{"formula": "BeZnS2", "sg": "Pmc21", "xc": "PET-MAD-S 1.6 (machine-learned potential)", "formation energy [eV per atom]": -1.13}
{"formula": "MgWS4", "sg": "C2/c", "xc": "DFT-LDA", "remark": "doubtful: it includes the strain energy of another functional's geometry", "formation energy [eV per atom]": -0.76}
{"formula": "triclinic TaNbAgCl12", "sg": "No. 1", "xc": "rVV10", "formation energy [eV per atom]": -1.31}
{"formula": "In4B2As3Sb3", "sg": "P3m1", "xc": "HSE", "remark": "doubtful: it includes the strain energy of another functional's geometry", "formation energy [eV per atom]": 0.27}
{"formula": "TiZn", "sg": "P4/mmm", "xc": "RPA@r2SCAN", "formation energy [eV per atom]": -0.18}
{"formula": "trigonal LaZrPd2Sb2", "sg": "No. 164", "xc": "r²SCAN", "formation energy [eV per atom]": -1.02}
{"formula": "orthorhombic NiSbO2", "sg": "No. 20", "xc": "r²SCAN", "formation energy [eV per atom]": -0.95}
{"formula": "trigonal CsRbZn2Bi2", "sg": "No. 164", "xc": "r²SCAN", "formation energy [eV per atom]": -0.38}
{"formula": "orthorhombic Bi2GeO5", "sg": "No. 36", "xc": "r²SCAN", "formation energy [eV per atom]": -1.53}
{"formula": "orthorhombic Cd4SSe2Te", "sg": "No. 38", "xc": "DFT-LDA", "formation energy [eV per atom]": -0.50}
{"formula": "TiVC2", "sg": "P63/mmc", "xc": "GGA-PBEsol", "formation energy [eV per atom]": -0.69}
{"formula": "orthorhombic BiSb3Se6", "sg": "No. 31", "xc": "rVV10", "formation energy [eV per atom]": -0.27}